DFT results

compound	symmetry	case	method	remark	Eem for hole capture at q = +1 (vertical, if radiative) [eV]	vertical photoionisation energy for hole release from charge state +2 [eV]
monoclinic hafnium oxide	P21/c, No. 14	Hf_i, overall spin moment 0 μB when the defect charge is +2, 1 μB when it is +1	r2SCAN	a lower electronic state was found; the host also self-traps holes; such energies were too low in their lab check	2.69	4.22